Simulation summary

Within DFT (r2SCAN), Al₂B [No. 87] is found to have an energy of formation of 0.22 eV/atom.